Ru(0001), with a quarter layer of O in hcp hollows (2×2), band of the antisymmetric deformation of CH3 bonded to N (mixed with the umbrella of CH3 bonded to N; the higher in wavenumber of 2 such; 16 modes per cell) at the reacting site after the step Hf(NMe2)4 → Hf(NMe2)3* + NMe2*, 1.0 nm² cell
functional: rev-vdW-DF2
remark: not checked against measurements; the product may have lower forms
out-of-plane IR intensity per cell: 12 km/mol

substitutional Zn on an Al site near the amorphous Al<sub>2</sub>O<sub>3</sub>/amorphous In<sub>3</sub>GaZn<sub>2</sub>O<sub>8</sub> interface, 2.3 Å into the amorphous Al2O3 from interface 2, at a site bonded to 4 O
functional: DFT-HSE06
remark: one site in one model; shallow levels aren't counted
q(E<sub>F</sub> = E<sub>VBM</sub>), a-In<sub>3</sub>GaZn<sub>2</sub>O<sub>8</sub>: 0.00 e
defect charge state with the Fermi level at the conduction band edge of amorphous In<sub>3</sub>GaZn<sub>2</sub>O<sub>8</sub>: -1 e

substitutional Pd at the Pt site 4.0 Å below the Si-terminated PtSi(011) surface, axes b < a < c
functional: rev-vdW-DF2
height of the palladium atom over the uppermost atoms of the pristine surface: -3.94 Å
off-site relaxation distance of palladium: 0.05 Å
nearest Pd–Si separation: 2.43 Å
nearest Pd–Pt separation: 2.85 Å
Pd Bader charge: -0.56 e
greatest distance moved by a host atom: 0.06 Å

InP(110) (clean surface), N atom (bonded to 3 H, and to In of the surface) of intact adsorbed NH3, coverage 0.68 per nm²
functional: r2SCAN+rVV10
smallest bonded N–H distance: 1.01 Å
longest N-H bond distance: 1.02 Å
adsorbate–substrate bond distance d(N–In): 2.33 Å
height z (z = 0 at the top heavy atom of the adsorbate-free surface): 1.2 Å

amorphous oxide with a metal composition of In:Ga:Zn = 1:3:6, O atom (bonded to 1 Ga and 2 Zn; to 1 Ga and 3 Zn without the defect; 3.21 Å from the defect) at interstitial H (charge -1; as H on metal; nearest metals Zn at 1.6 Å, Zn at 1.8 Å, Ga at 2.5 Å, Zn at 3.1 Å and Zn at 3.3 Å)
functional: DFT-r2SCAN
remark: not checked against measurements; a learned potential made the glass; usually not the lowest form at this charge; without the cell's charged background, about 0.2 eV higher per unit of positive charge; with the core hole its sign may differ
initial-state O 1s binding energy relative to the average for oxygen in the defect-free film: -0.58 eV
initial-state ΔBE(O 1s) vs. the same atom without the defect: -0.30 eV

indium nitride, W<sub>In</sub>, charge +3
functional: DFT-PBEsol
remark: from a small supercell, whose images affect the defect strongly
minimum tungsten–nitrogen separation r<sub>min</sub>: 1.89 Å
2nd to 4th shortest W–N interatomic distance: 1.90 Å

interstitial O near the a-HfO<sub>2</sub>/a-InGaZn<sub>4</sub>O<sub>7</sub> interface, 4.0 Å into the amorphous InGaZn4O7 from interface 2, bonded to 1 O at charge +2, bonded to 4 Zn at charge -2
functional: DFT-HSE06
remark: one site in one model; this method missed its lab check
isotropic hyperfine coupling constant A<sub>iso</sub> of the 17O nucleus with the most spin density, charge state +2: -44.2 MHz

4H-SiC (space group P63mc), vanadium (V, which isn't a vacancy) on Si's site next to interstitial F, 4H polytype, charge +1, spin 1/2, on the quasi-cubic site of Si, about C1 symmetry, nucleus: V with 1 F at 1.85 Å, 4 C at 1.91 to 2.14 Å and 3 Si at 2.52 to 2.57 Å, part of the defect and with the most spin
functional: PBEsol on HSE06 geometries
remark: not checked against measurements; the sign means little, as η is near 1
⁵¹V nuclear quadrupole coupling constant (NQCC): -3.33 MHz

HfSiO4 (space group I41/amd), B on Si's site next to a vacancy of O, charge 0, Cs symmetry, local vibrational mode: the 2nd highest of 2
functional: PBEsol at r2SCAN's lattice
remark: its lab check passed, but had no case like this; may lie within the host's longitudinal optical band
vibrational frequency in the harmonic approximation: 1120 cm^-1

SiH<sub>2</sub>Cl<sub>2</sub>* dissociation into SiHCl<sub>2</sub>* and H* on Si-terminated NbSi<sub>2</sub>(10-12) with 6.5 preadsorbed Br atoms per nm², 1.53 nm² cell
functional: r2SCAN+rVV10//rev-vdW-DF2
remark: the same calculation in rev-vdW-DF2 missed its lab check on clean surfaces' barriers; the surface itself rearranges; the layer rearranges into a higher form than its reference, and a lower one may exist; it binds differently on the clean surface
ΔE<sub>a</sub>,app (covered − clean), with gas-phase reference states: 1.85 eV

hafnium oxide (space group Pca2<sub>1</sub>), nearest-neighbor Y<sub>Hf</sub>–V<sub>O</sub> pair, charge 0, spin 1/2, on the O site with 3 Hf at a mean 2.10 Å, about C1 symmetry, nucleus: Hf with 6 O at 2.03 to 2.20 Å, with the most spin
functional: DFT-HSE06
remark: hardly checked against measurements for such a metal; the electron may be partly the host's own; the orbital term is left out, and may be large; the isotropic part lacks core polarization
isotropic component of the ¹⁷⁷Hf hyperfine tensor: 142 MHz
¹⁷⁷Hf dipolar HFC A<sub>dip</sub> (A∥ = A<sub>iso</sub> + 2A_dip): 10.8 MHz

amorphous Ta2O5 with 4.7 OH per nm², reaction O-H* + O-Ti(OiPr)3* → (O)2Ti(OiPr)2* + iPrOH (later ligand exchange; following O-H* + Ti(OiPr)4 → O-Ti(OiPr)3* + iPrOH; the grafted Ti is bonded to two O and one OH of the surface), 1.27 nm² cell
functional: RPBE//r2SCAN+rVV10
remark: not checked against measurements; one patch of a glass that a learned potential made; the initial surface has a lower form
overall reaction energy, products separated: 0.51 eV
best-site reaction energy, products separated: -0.56 eV
E<sub>rxn</sub>, adsorbed final state, no desorption: -0.03 eV

the gas-phase abstraction Nb(CH3O)5 + O → Nb(CH3O)4(HCHO) + OH
functional: r2SCAN-D4//ωB97X-D3(BJ)
remark: the same calculation in ωB97M-V missed its lab check on transition metals' reaction enthalpies
molar reaction enthalpy Δ<sub>r</sub>H at T = 298 K: -71.2 kJ/mol

amorphous oxide with a metal composition of In:Ga:Zn = 3:1:1, O atom (bonded to 1 In and 2 Ga; 3.42 Å from the defect) at an O vacancy holding one H (charge +1; as H on metal; the missing O was bonded to 3 In and 1 Zn; nearest metals In at 2.1 Å, In at 2.2 Å, Zn at 2.2 Å, In at 2.4 Å and Ga at 2.9 Å)
functional: LAK on r2SCAN geometries
remark: such values missed their lab check; a learned potential made the glass
C_Q (e²qQ/h) of ¹⁷O: 4.80 MHz

breaking of the silicon–nitrogen bond of Si(CH<sub>3</sub>)(NH<sub>2</sub>)<sub>2</sub>-NHSiH<sub>3</sub>, a cluster mimicking SiCN, by the F⁻ anion with the NH<sub>4</sub>⁺ cation in water, 3 further explicit waters, etchant at 1 mol/L, its parts already together, associative path
functional: PBE0-D3(BJ)/SMD//B3LYP-D4
remark: this method missed its lab check; probably overstates the barrier, as another protonated group would leave first; ωB97M-V's Si-N barriers are far below those from measured etch rates
largest free energy barrier at 25 °C measured from the reactants or any preceding minimum: 58.6 kJ/mol
log10 of the per-bond transition state theory rate in s⁻¹ at 25 °C with 1 M preformed etchant complex: 2.5

H-terminated Si(110) (one H per surface Si atom), etch step Cl2(g) → Cl (on the site's neighbour Si) + Cl (on the site's own Si), with the surface's Si-Si parted (the first reaction of Cl2 near the Si-Si back bond of (*Si)(*SiH)2SiH), 1.25 nm² cell
functional: r2SCAN+rVV10
remark: not checked against measurements
pre-reaction adsorption energy (negative = favorable): -0.22 eV
E(product) − E(separated reactants): -2.58 eV